First-principles data

[PBE+U] ZnCr2O4 (Fd-3m) (remark: the highest polar mode's): TO phonon frequency at Γ = 573 cm⁻¹
[HSE06+D3] CsCl-type thallium monobromide (Pm-3m, #221): TO phonon frequency at Γ = 44.3 cm⁻¹; vs measured: zone-centre TO phonon 43 cm⁻¹ (infrared reflectivity oscillator fit)
[HSE06+D3] CuFeS2 (copper iron disulfide) (I-42d, #122) (remark: D3 may have made this false; the highest polar mode's): TO phonon frequency at Γ = 380 cm⁻¹
[PET-OMat, harmonic, on a structure that the potential relaxed and DFT didn't] NaCl-type barium monoselenide: TO phonon frequency at Γ = 99.0 cm⁻¹; vs measured: zone-centre TO phonon 100 cm⁻¹
[MS2] ceria (ceric oxide): TO phonon frequency at Γ = 267 cm⁻¹; vs measured: zone-centre TO phonon 275 cm⁻¹ (F1u mode)
[revPBE+D3] SnZrS3 (Pnma, #62) (remark: the highest polar mode's): TO phonon frequency at Γ = 343 cm⁻¹
[r2SCAN+D4] LiYF4 (lithium yttrium tetrafluoride) (I4_1/a, #88) (remark: the highest polar mode's): TO phonon frequency at Γ = 458 cm⁻¹
[PBE0] LiNiPO4 (lithium nickel phosphate) (Pnma, #62) (remark: the highest polar mode's): TO phonon frequency at Γ = 1160 cm⁻¹
[r2SCAN+D4] bromargyrite (silver monobromide): TO phonon frequency at Γ = 88.1 cm⁻¹; vs measured: zone-centre TO phonon 79.6 cm⁻¹ (single crystal, 298 K)
[LDA] Mo2Bi2O9 (P2_1/c, #14) (remark: the highest polar mode's): TO phonon frequency at Γ = 912 cm⁻¹
[revPBE+D3] α-Sn (Fd-3m): TO phonon frequency at Γ = 185 cm⁻¹, zone-centre longitudinal optic mode frequency = 185 cm⁻¹; vs measured: zone-centre TO phonon 6 THz (α, 90 K, inelastic neutron scattering), zone-centre LO phonon 197 cm⁻¹ (α, 300 K)
[B3LYP] Ba3V2O8 (barium orthovanadate) (R-3m, #166) (remark: the highest polar mode's): TO phonon frequency at Γ = 878 cm⁻¹
[r2SCAN0] AlAs (aluminium arsenide): TO phonon frequency at Γ = 367 cm⁻¹; vs measured: zone-centre TO phonon 361.7 cm⁻¹ (cubic, 298 K, Raman scattering)
[B3LYP] RbClO3 (R3m) (remark: the highest polar mode's): TO phonon frequency at Γ = 943 cm⁻¹
[LDA] zincblende boron monophosphide: TO phonon frequency at Γ = 822 cm⁻¹; vs measured: zone-centre TO phonon 799 cm⁻¹ (zincblende, 298 K, Raman scattering)
[B3LYP] greenockite (cadmium monosulfide) (remark: the highest polar mode's): TO phonon frequency at Γ = 217 cm⁻¹; vs measured: zone-centre TO phonon 6.9 THz
[B3LYP] 1T-zirconium disulphide (P-3m1, #164) (remark: it relaxed far from the starting structure; the highest polar mode's): TO phonon frequency at Γ = 333 cm⁻¹
[r2SCAN+D4] ferroelectric sodium nitrite (remark: the highest polar mode's): TO phonon frequency at Γ = 1369 cm⁻¹
[BLYP] corundum-type Ta2Mg4O9 (remark: the highest polar mode's): TO phonon frequency at Γ = 721 cm⁻¹
[GGA-PBEsol] Ruddlesden-Popper Sr2TiO4 (I4/mmm) (remark: the highest polar mode's): TO phonon frequency at Γ = 548 cm⁻¹
[LAK] rocksalt lanthanum monosulphide: TO phonon frequency at Γ = 242 cm⁻¹
[r2SCAN+D4] monoclinic digallium trisulfide (Cc, #9) (remark: the highest polar mode's): TO phonon frequency at Γ = 408 cm⁻¹; vs measured: Ga2S3 (γ, F-43m): zone-centre TO phonon 9.45 THz (298 K, infrared reflectivity)
[revPBE] rocksalt sodium iodide: TO phonon frequency at Γ = 87.2 cm⁻¹; vs measured: zone-centre TO phonon 116 cm⁻¹ (NaCl type, infrared absorption)
[MS2] cubic BaF2 (Fm-3m): TO phonon frequency at Γ = 175 cm⁻¹; vs measured: zone-centre TO phonon 184 cm⁻¹ (fluorite, 298 K)
[vdW-DF-cx] AlSb (aluminium antimonide): TO phonon frequency at Γ = 311 cm⁻¹; vs measured: zone-centre TO phonon 39.5 meV (single crystal, 300 K, p-type, infrared reflectivity)
[r2SCAN+D4] portlandite calcium dihydroxide (remark: the highest polar mode's): TO phonon frequency at Γ = 3803 cm⁻¹
[HSE06] wolframite-type MgWO4 (P2/c) (remark: the highest polar mode's): TO phonon frequency at Γ = 896 cm⁻¹
[revPBE+D3] Ge (germanium): TO phonon frequency at Γ = 292 cm⁻¹, zone-centre longitudinal optic mode frequency = 292 cm⁻¹; vs measured: zone-centre TO phonon 300 cm⁻¹ (diamond, degenerate with LO), zone-centre LO phonon 298 cm⁻¹ (diamond, 290 K)
[RPBE] Cr2O3 (chromium sesquioxide) (R-3c, #167) (remark: the highest polar mode's): TO phonon frequency at Γ = 560 cm⁻¹
[HSEsol] rocksalt ytterbium(II) sulfide (Fm-3m, #225): TO phonon frequency at Γ = 196 cm⁻¹; vs measured: zone-centre TO phonon 195 cm⁻¹ (300 K)
[vdW-DF-cx] Mg2Si (dimagnesium silicide) (Fm-3m, #225): TO phonon frequency at Γ = 277 cm⁻¹; vs measured: zone-centre TO phonon 278 cm⁻¹ (infrared absorption maximum)
[BLYP] perovskite rubidium cobalt trifluoride (remark: the highest polar mode's): TO phonon frequency at Γ = 311 cm⁻¹